crystal	space group	system	method	remark	result
wurtzite AlN	P63mc	C on N's site next to Zn on Al's site, charge 0, atom: C with 3 Al at 1.94 Å and 1 Zn at 2.24 Å, part of the defect	r²SCAN	the ground state's spin is unsure	ground-state Bader charge of C -1.93 e
ZB indium phosphide	-	iron–vacancy pair moving on the indium sublattice, path: the lowest for long-range travel, charge -3	GGA-PBEsol	-	activation energy for migration 1.35 eV
3C-silicon carbide	-	tungsten-on-silicon substitution (W_Si), 3C polytype, charge 0, spin 1, about Td symmetry, nucleus: Si with 4 C at 1.87 to 1.89 Å, 3.12 Å from the atom with the most spin, mean of 12 alike	DD-PBE0 on HSE06 geometries	-	net spin within the atom's Voronoi cell 0.023 electrons
SiH2Cl2* dissociation into SiH2Cl* and Cl* on Si-terminated Mo3Si(110) with 5.9 preadsorbed I atoms per nm²	-	1.35 nm² cell	harmonic transition-state theory on RPBE//rev-vdW-DF2	the saddle has no imaginary mode on a rigid slab; the layer rearranges into a higher form than its reference, and a lower one may exist; any barrier to entering the layer is left out; DFT didn't follow the whole path	log10 of the reactive sticking probability at 300 °C, assuming no blocking by the layer -32.1
amorphous SiO2 with 4.1 OH per nm²	-	band of the antisymmetric C-H stretch of CH2 bonded to C and N (the lower in wavenumber of 2 such; one mode per cell) at the reacting site before the step (O)2Hf(NEtMe)2* + H2O → (O)2Hf(NEtMe)(OH)* + HNEtMe (earlier: Hf(NEtMe)4 binds at O-H and loses NEtMe as HNEtMe, then the grafted group loses NEtMe as HNEtMe to another O-H), 1.5 nm² cell	GGA-PBEsol	not checked against measurements; one small patch, and a learned potential made the glass; rough, from few k-points	IR intensity per cell summed over both in-plane directions 62 km/mol
the gas-phase dissociative electron attachment e⁻ + FeCpH(CO) → FeCp(CO) + H⁻	-	-	CCSD(T)//ωB97X-D3(BJ)	not checked against measurements; some of this molecule's thresholds have a large triples correction	thermochemical onset at 0 K 1.65 eV
NbN	Fm-3m	in uniaxial strain normal to (110), lateral lattice held	r²SCAN	in r2SCAN the structure is unstable, or nearly so, even before it's strained	elastic strain energy per atom under a tensile strain of 1.2% 2.3 meV/atom; elastic strain energy per atom under a tensile strain of 3% 13.6 meV/atom; elastic strain energy per atom under a tensile strain of 6% 50.4 meV/atom; elastic strain energy per atom under a tensile strain of 9% 103.9 meV/atom; elastic strain energy per atom under a tensile strain of 12% 168.4 meV/atom; elastic strain energy per atom under a tensile strain of 15% 238.4 meV/atom
CH3CH2OH* → CH2CH2OH* + H* step on rhodium(111) carrying 2.5 preadsorbed N,N'-dimethylacetamidinate (Me-amd) ligands per nm²	-	1.57 nm² cell, Me-amd: N,N'-dimethylacetamidinate	harmonic transition-state theory on optB88-vdW//rev-vdW-DF2	the same calculation in rev-vdW-DF2 missed its lab check on clean surfaces' barriers	base-10 logarithm of the forward reaction rate constant in s⁻¹ at 200 °C 3.3; base-10 logarithm of the forward reaction rate constant in s⁻¹ at 300 °C 4.9; base-10 logarithm of the forward reaction rate constant in s⁻¹ at 400 °C 6.0; log10 of the reverse reaction rate per site in s⁻¹ at unit coverages and 300 °C 8.4
WC-type tantalum nitride	-	palladium–vacancy complex (Pd_Ta–Vac_Ta), in the lowest form on its migration path	r²SCAN	a rival form or path lies close; not checked against measurements	minimum principal component of the elastic dipole tensor (positive = expansive) -22.2 eV; intermediate principal elastic dipole component (sign convention: positive = expansive) 1.8 eV; P1 (elastic dipole principal values ordered P1 ≥ P2 ≥ P3, positive for dilatation of the crystal) 2.0 eV
interstitial Si near the interface of HfO2/SiO2 on Si(001)	-	2.6 Å into the amorphous SiO2 from interface 1, the upper (001) face of Si against SiO2, bonded to 2 O at charge +2, bonded to 1 O + 2 Si at charge -2, Fermi level at the VBM of Si, against Si	r²SCAN	one site in one model; its depth differs with its charge; not checked against measurements	defect formation energy E_f for q = +2 3.18 eV
diamond cubic silicon	Fd-3m, No. 227	zinc–chromium complex (Zn_Si–Cr_i), net spin 3 μB at charge +1 and 4 μB at charge 0	HSE	such energies were too low in their lab check	Eem for electron capture at q = +1 (vertical, if radiative) 0.64 eV; E_abs for electron photoemission to the conduction band from q = 0 (vertical) 0.83 eV; classical (Franck-Condon) emission energy for radiative hole capture at charge 0 0.31 eV; Franck-Condon photoionization energy for hole release from charge +1 0.50 eV
zirconium diboride (ZrB2)	P6/mmm, No. 191	interstitial fluorine (F_i) diffusion	RPBE on rescaled r2SCAN geometries	not checked against measurements	migration energy Em within the (001) plane excluding ZPE 1.15 eV; activation energy for migration in the (001) plane including r2SCAN zero-point energy 1.12 eV
sinoite (disilicon dinitride oxide)	-	interstitial sulfur (S_i) diffusion, path: the lowest for long-range travel along one line, charge -2	r²SCAN	it may have changed its form; not checked against measurements	Em at -2% biaxial (001) in-plane strain 0.956 eV; migration barrier Em, uniaxially stressed along [100] to -1% strain 0.930 eV
barium fluoride (BaF2)	Fm-3m, No. 225	fluorite-type structure, in tension along [111], other stresses relaxed	r²SCAN	-	σ_true at 1% tensile strain 0.69 GPa; σ_true at 2.5% tensile strain 1.68 GPa; σ_true at 5% tensile strain 3.20 GPa; σ_true at 7.5% tensile strain 4.45 GPa; σ_true at 10% tensile strain 5.39 GPa; σ_true at 12.5% tensile strain 5.95 GPa
the reaction Hf(NH3)CpCl* → Hf(NH3)(Cp)* + Cl* on Hf/N-terminated HfN(100)	-	-	harmonic transition-state theory on rev-vdW-DF2	this method missed its lab check on barriers	base-10 logarithm of the forward reaction rate constant in s⁻¹ at 200 °C 7.5; base-10 logarithm of the forward reaction rate constant in s⁻¹ at 300 °C 8.4; base-10 logarithm of the forward reaction rate constant in s⁻¹ at 400 °C 9.1
wurtzite ZnO:Li (4.17% of cation sites) with compensating O vacancies (2.08% of O sites)	-	stress-free, one quasi-random Zn46Li2O47 cell, single domain	GGA-PBEsol	not checked against measurements	stress-form piezoelectric constant (e33) 1.20 C m⁻²; stress-form piezoelectric constant (e31) -0.63 C m⁻²; stress-form piezoelectric constant (e15) -0.47 C m⁻²; piezoelectric modulus e31,f of a laterally clamped film -1.24 C m⁻²